Simulation summary

We ran HSE06 on r2SCAN geometries on an O atom (bonded to 2 Ga and 1 Zn at 1.83 to 2.07 Å) in amorphous InGaZnO4 (cooled at 270 K/ps) (defect-free, quenched sample 8) (remark: such values missed their lab check; a learned potential made the glass) and found that its quadrupole coupling C_Q of ¹⁷O is 3.53 MHz.